Within r2SCAN, amorphous SiO2/HfO2 with an oxide layer of 75% Sr and 25% Ge (remark: a learned potential made the glass) is found to have a threshold-voltage change (ΔVTH) of -0.923 V, a Δt (thickness added to the stack) of 2.52 Å and an energy difference ΔE per cation relative to the parent oxide crystal of -0.871 eV.
Within r2SCAN, amorphous SiO₂/HfO₂ with a mixed-oxide dipole layer (50% Li, 50% Rb) (remark: a learned potential made the glass) is found to have a threshold-voltage change (ΔVTH) of -1.58 V, a Δt (thickness added to the stack) of 1.95 Å and an energy difference ΔE per cation relative to the parent oxide crystal of -1.30 eV.
amorphous SiO₂/HfO₂ with a mixed-oxide dipole layer (50% Dy, 50% Nd) was studied in r2SCAN (remark: a learned potential made the glass), where its threshold-voltage change (ΔVTH) equals -0.592 V, its Δt (thickness added to the stack) equals 2.65 Å and its energy difference ΔE per cation relative to the parent oxide crystal equals -0.237 eV.
Within r2SCAN, the a-SiO₂/a-HfO₂ interface with SnO_x interlayer (remark: a learned potential made the glass) is found to have a threshold-voltage change (ΔVTH) of -0.005 V, a Δt (thickness added to the stack) of 2.79 Å and an energy difference ΔE per cation relative to the parent oxide crystal of 0.857 eV.
amorphous SiO₂/HfO₂ with a mixed-oxide dipole layer (50% Sc, 50% Yb) was studied in r2SCAN (remark: a learned potential made the glass), where its threshold-voltage change (ΔVTH) equals -0.017 V, its Δt (thickness added to the stack) equals 2.31 Å and its energy difference ΔE per cation relative to the parent oxide crystal equals 0.184 eV.
Within r2SCAN, amorphous SiO₂/HfO₂ with a mixed-oxide dipole layer (50% Al, 50% Th) (remark: a learned potential made the glass) is found to have a threshold-voltage change (ΔVTH) of -0.228 V, a Δt (thickness added to the stack) of 2.53 Å and an energy difference ΔE per cation relative to the parent oxide crystal of 0.525 eV.
Within r2SCAN, amorphous SiO2/HfO2 with an oxide layer of 75% In and 25% Zr (remark: a learned potential made the glass) is found to have a threshold-voltage change (ΔVTH) of -0.150 V, a Δt (thickness added to the stack) of 2.44 Å and an energy difference ΔE per cation relative to the parent oxide crystal of 0.423 eV.
Within r2SCAN, amorphous SiO₂/HfO₂ with a mixed-oxide dipole layer (75% U, 25% B) (remark: a learned potential made the glass) is found to have a threshold-voltage change (ΔVTH) of -0.336 V, a Δt (thickness added to the stack) of 3.64 Å and an energy difference ΔE per cation relative to the parent oxide crystal of 0.302 eV.
Within r2SCAN, amorphous SiO₂/HfO₂ with a mixed-oxide dipole layer (75% P, 25% Sr) (remark: a learned potential made the glass) is found to have a threshold-voltage change (ΔVTH) of -0.526 V, a Δt (thickness added to the stack) of 3.51 Å and an energy difference ΔE per cation relative to the parent oxide crystal of -1.21 eV.
Within r2SCAN, amorphous SiO2/HfO2 with an oxide layer of 50% Al and 50% Li (remark: a learned potential made the glass) is found to have a threshold-voltage change (ΔVTH) of -0.560 V, a Δt (thickness added to the stack) of 1.45 Å and an energy difference ΔE per cation relative to the parent oxide crystal of -0.157 eV.
amorphous SiO₂/HfO₂ with a mixed-oxide dipole layer (50% Ba, 50% Ta) was studied in r2SCAN (remark: a learned potential made the glass), where its threshold-voltage change (ΔVTH) equals -0.731 V, its Δt (thickness added to the stack) equals 3.19 Å and its energy difference ΔE per cation relative to the parent oxide crystal equals -0.919 eV.
amorphous SiO₂/HfO₂ with a mixed-oxide dipole layer (50% Dy, 50% Zr) was studied in r2SCAN (remark: a learned potential made the glass), where its threshold-voltage change (ΔVTH) equals -0.228 V, its Δt (thickness added to the stack) equals 2.59 Å and its energy difference ΔE per cation relative to the parent oxide crystal equals 0.190 eV.
amorphous SiO₂/HfO₂ with a mixed-oxide dipole layer (75% Te, 25% Nb) was studied in r2SCAN (remark: a learned potential made the glass), where its threshold-voltage change (ΔVTH) equals -0.747 V, its Δt (thickness added to the stack) equals 3.61 Å and its energy difference ΔE per cation relative to the parent oxide crystal equals -0.172 eV.
Within r2SCAN, amorphous SiO2/HfO2 with an oxide layer of 75% Sc and 25% Y (remark: a learned potential made the glass) is found to have a threshold-voltage change (ΔVTH) of -0.136 V, a Δt (thickness added to the stack) of 2.21 Å and an energy difference ΔE per cation relative to the parent oxide crystal of 0.161 eV.
Within r2SCAN, amorphous SiO2/HfO2 with an oxide layer of 50% Ga and 50% Y (remark: a learned potential made the glass) is found to have a threshold-voltage change (ΔVTH) of -0.249 V, a Δt (thickness added to the stack) of 2.28 Å and an energy difference ΔE per cation relative to the parent oxide crystal of 0.092 eV.
Within r2SCAN, amorphous SiO2/HfO2 with an oxide layer of 50% Ba and 50% Be (remark: a learned potential made the glass) is found to have a threshold-voltage change (ΔVTH) of -0.829 V, a Δt (thickness added to the stack) of 2.07 Å and an energy difference ΔE per cation relative to the parent oxide crystal of -0.768 eV.
Within r2SCAN, amorphous SiO₂/HfO₂ with a mixed-oxide dipole layer (50% Li, 50% Ti) (remark: a learned potential made the glass) is found to have a threshold-voltage change (ΔVTH) of -0.652 V, a Δt (thickness added to the stack) of 1.69 Å and an energy difference ΔE per cation relative to the parent oxide crystal of -0.321 eV.
Within r2SCAN, the a-SiO₂/a-HfO₂ interface with TeO_x interlayer (remark: a learned potential made the glass) is found to have a threshold-voltage change (ΔVTH) of -0.907 V, a Δt (thickness added to the stack) of 3.68 Å and an energy difference ΔE per cation relative to the parent oxide crystal of -0.143 eV.
amorphous SiO₂/HfO₂ with a mixed-oxide dipole layer (50% Be, 50% Ta) was studied in r2SCAN (remark: a learned potential made the glass), where its threshold-voltage change (ΔVTH) equals 0.034 V, its Δt (thickness added to the stack) equals 2.18 Å and its energy difference ΔE per cation relative to the parent oxide crystal equals 0.367 eV.
Within r2SCAN, amorphous SiO₂/HfO₂ with a mixed-oxide dipole layer (75% Ga, 25% Ho) (remark: a learned potential made the glass) is found to have a threshold-voltage change (ΔVTH) of 0.002 V, a Δt (thickness added to the stack) of 2.18 Å and an energy difference ΔE per cation relative to the parent oxide crystal of 0.209 eV.
amorphous SiO₂/HfO₂ with a mixed-oxide dipole layer (75% Be, 25% Sc) was studied in r2SCAN (remark: a learned potential made the glass), where its threshold-voltage change (ΔVTH) equals 0.051 V, its Δt (thickness added to the stack) equals 1.36 Å and its energy difference ΔE per cation relative to the parent oxide crystal equals 0.407 eV.
Within r2SCAN, amorphous SiO₂/HfO₂ with a mixed-oxide dipole layer (75% Ho, 25% Ge) (remark: a learned potential made the glass) is found to have a threshold-voltage change (ΔVTH) of -0.332 V, a Δt (thickness added to the stack) of 2.54 Å and an energy difference ΔE per cation relative to the parent oxide crystal of 0.047 eV.
amorphous SiO₂/HfO₂ with a mixed-oxide dipole layer (75% Dy, 25% La) was studied in r2SCAN (remark: a learned potential made the glass), where its threshold-voltage change (ΔVTH) equals -0.403 V, its Δt (thickness added to the stack) equals 2.62 Å and its energy difference ΔE per cation relative to the parent oxide crystal equals -0.207 eV.
amorphous SiO₂/HfO₂ with a mixed-oxide dipole layer (75% V, 25% Zr) was studied in r2SCAN (remark: a learned potential made the glass), where its threshold-voltage change (ΔVTH) equals -0.141 V, its Δt (thickness added to the stack) equals 3.39 Å and its energy difference ΔE per cation relative to the parent oxide crystal equals -0.094 eV.
amorphous SiO₂/HfO₂ with a mixed-oxide dipole layer (50% In, 50% W) was studied in r2SCAN (remark: a learned potential made the glass), where its threshold-voltage change (ΔVTH) equals -0.242 V, its Δt (thickness added to the stack) equals 3.43 Å and its energy difference ΔE per cation relative to the parent oxide crystal equals 0.218 eV.
Within r2SCAN, the a-SiO₂/a-HfO₂ interface with LiO_x interlayer (remark: a learned potential made the glass) is found to have a threshold-voltage change (ΔVTH) of -0.852 V, a Δt (thickness added to the stack) of 0.933 Å and an energy difference ΔE per cation relative to the parent oxide crystal of -0.666 eV.
amorphous SiO₂/HfO₂ with a mixed-oxide dipole layer (50% Eu, 50% Gd) was studied in r2SCAN (remark: a learned potential made the glass), where its threshold-voltage change (ΔVTH) equals -0.495 V, its Δt (thickness added to the stack) equals 2.65 Å and its energy difference ΔE per cation relative to the parent oxide crystal equals -0.188 eV.
Within r2SCAN, amorphous SiO₂/HfO₂ with a mixed-oxide dipole layer (75% Zr, 25% Al) (remark: a learned potential made the glass) is found to have a threshold-voltage change (ΔVTH) of -0.049 V, a Δt (thickness added to the stack) of 2.48 Å and an energy difference ΔE per cation relative to the parent oxide crystal of 0.452 eV.
amorphous SiO₂/HfO₂ with a mixed-oxide dipole layer (50% Lu, 50% V) was studied in r2SCAN (remark: a learned potential made the glass), where its threshold-voltage change (ΔVTH) equals -0.132 V, its Δt (thickness added to the stack) equals 3.03 Å and its energy difference ΔE per cation relative to the parent oxide crystal equals -0.055 eV.
Within r2SCAN, amorphous SiO₂/HfO₂ with a mixed-oxide dipole layer (75% Sc, 25% Hg) (remark: a learned potential made the glass) is found to have a threshold-voltage change (ΔVTH) of -0.305 V, a Δt (thickness added to the stack) of 2.19 Å and an energy difference ΔE per cation relative to the parent oxide crystal of 0.176 eV.
amorphous SiO₂/HfO₂ with a mixed-oxide dipole layer (75% Nb, 25% Y) was studied in r2SCAN (remark: a learned potential made the glass), where its threshold-voltage change (ΔVTH) equals -0.268 V, its Δt (thickness added to the stack) equals 3.16 Å and its energy difference ΔE per cation relative to the parent oxide crystal equals -0.033 eV.
Within r2SCAN, amorphous SiO₂/HfO₂ with a mixed-oxide dipole layer (50% Li, 50% Mo) (remark: a learned potential made the glass) is found to have a threshold-voltage change (ΔVTH) of -0.752 V, a Δt (thickness added to the stack) of 2.74 Å and an energy difference ΔE per cation relative to the parent oxide crystal of -0.482 eV.